Computed values

formula, symmetry, system, functional, remark, result
α-cristobalite SiO2(101) with 4.9 single silanols per nm², -, "C atom (in C10H12HfLaO3; bonded to H, 2 C and La; one of 10 alike) of the adsorbed product of the step Hf-O-H* + LaCp3 → Hf-O-La(C5H5)2* + CpH (earlier: HfCl4 binds at O-H and loses Cl as HCl, then H2O replaces the grafted group's Cl with OH, releasing HCl (three times)), coverage 0.61 per nm²", HSE06 ΔSCF on r2SCAN+rVV10 geometries, "not checked against measurements; the product may have lower forms; less sure, as electrons probably drifted into a level that the hole pulls down", "core-level C 1s binding-energy shift (relative to C bonded to H, 2 C and La in gaseous LaCp3) 0.08 eV"
Si-terminated C49-TiSi2(021) surface with one Si atom 0.3 Å below it replaced by Mg, -, axes a < c < b, RPBE on rescaled rev-vdW-DF2 geometries, the same calculation in rev-vdW-DF2 missed its lab check on pure metals; the real surface would probably be partly covered by its own adatoms, substitution energy of Mg for Si relative to bulk Mg and bulk Si 0.20 eV; ΔE_seg (this site minus the equivalent site at 5.1 Å depth) -0.94 eV
BN, F-43m, "interstitial N, net spin 2 μB at charge +1 and 1 μB at charge 0", r2SCAN + one-dimensional multiphonon theory with HSE06 coupling, "the carrier changes its orbital on the way; such values missed their lab check badly, and real capture can be far faster", "σp (direct multiphonon, 300 K, q = 0) 3.6e-16 cm²"
bulk AlAs (F-43m) in which 1.56% of the arsenic sites are occupied by selenium (impurity density 3.4×10²⁰ cm⁻³), -, "periodic array of neutral dopants, at the undoped r2SCAN lattice, no spin-orbit coupling", TASK on r2SCAN geometries, not checked against measurements, Fermi energy EF above the conduction-band minimum (CBM) 0.225 eV
amorphous HfO2 with 6.7 F per nm², -, "surface Hf atom (bonded to 3 O and 3 F, and to O of the adsorbate; 2.7 Å below the adsorbate-free surface's top heavy atom) beside intact adsorbed MeOH, coverage 0.84 per nm²", PBEsol ΔSCF on r2SCAN+rVV10 geometries, "its lab check passed, but had no case like this; one small patch, and a learned potential made the glass; the surface is metastable, as it has a lower form; its calibration, in a metal, may not carry over; a bond of the surface opens; less sure for a transition metal in a compound", "Hf 4f7/2 BE (vs. E_vac of the adsorbate-free surface, one-point calibration to experiment) 22.19 eV"
V_O with NH added near the interface of o-Hf0.5Zr0.5O2(100) on a-Al2O3, -, 0.7 Å into the amorphous Al2O3 from interface 1, HISS, one site in one model; a lower structure may be missing; not checked against measurements, "BE relative to a free NH radical (positive = bound), charge state +2 initial and final 0.83 eV; binding energy (positive if bound) relative to a free NH radical (Fermi level at the VBM of orthorhombic Hf0.5Zr0.5O2) 0.83 eV; binding energy (positive if bound) relative to a free NH radical (Fermi level at mid-gap of orthorhombic Hf0.5Zr0.5O2) 2.25 eV"
tungsten monocarbide, P-6m2, "vacancy-assisted gallium migration, on W's site, paired with a vacancy of W, rich limits set by the pure elements or spontaneous vacancies, ignoring other compounds", RPBE on r2SCAN geometries, the same calculation in r2SCAN missed its lab check; diffusion in real samples may be far faster, "Ea for diffusion, equilibrium cv, W-rich 8.59 eV; Ea for diffusion, equilibrium cv, C-rich 8.18 eV"
non-crystalline In-Ga oxide of metal composition In:Ga = 1:2, -, "O atom (neighbours Ga at 1.91 Å (which has 4 O), Ga at 1.92 Å (4 O), In at 2.26 Å (5 O); 1.64 Å from the defect) at an O vacancy (charge +2; the missing O was bonded to 3 Ga; nearest metals Ga at 1.9 Å, Ga at 2.1 Å, Ga at 2.4 Å, Ga at 3.1 Å and In at 3.3 Å), 1 eV broadening, energy scale calibrated to ZnO's measured peak", LAK with a full core hole on r2SCAN geometries, such values missed their lab check; a learned potential made the glass, onset energy of the oxygen K-edge NEXAFS spectrum at the 0.25 Mb level 532.36 eV; O K-edge XAS centroid (528–548 eV) 538.12 eV; O K-edge XAS peak position (1st of 4 peaks) 534.3 eV; O K-edge absorption peak energy (2nd of 4 peaks) 536.8 eV; energy of the 3rd of 4 peaks in the O K-edge XAS spectrum 543.7 eV; O K-edge NEXAFS peak position (4th of 4) 547.2 eV